DFT-r2SCAN run on InGaZnO4 with an amorphous structure, Zn atom (with a share of the trapped electrons; neighbours O at 1.92, 1.96 and 2.01 Å; nearest metal In at 2.63 Å; 2.15 Å from the defect) at an O vacancy holding one H (charge -1; as H on metal; the missing O was bonded to 2 In and 1 Zn; nearest metals In at 1.9 Å, Zn at 2.2 Å, In at 2.2 Å, Ga at 3.3 Å and Ga at 3.6 Å) (remark: such values missed their lab check; a learned potential made the glass; it may ionize in a larger cell; metals trap two of the electrons, and in HSE06 such forms are almost never as stable as charge +1; includes a lasting rearrangement of the glass) finished: ⁶⁷Zn C_Q = -16.0 MHz, η_Q = 0.59